{"formula": "KBaBiSnTe5", "sg": "Cmc21", "xc": "r²SCAN+rVV10", "bulk modulus K [GPa]": 24}